First-principles data

When tetragonal Pt6TiY in P4/mmm is calculated with r2SCAN, the ρ (I ∥ a) at room temperature is 17 μΩ-cm and the c-axis resistivity at room temperature is 16 μΩ-cm.